{"formula": "AgAuHfHgLi2", "sg": "Pm, No. 6", "case": "1:1 superlattice", "xc": "DFT (r2SCAN)", "average distance from Au to its 12 nearest neighbors [angstrom]": 2.963, "average distance from Ag to its 12 nearest neighbors [angstrom]": 2.969}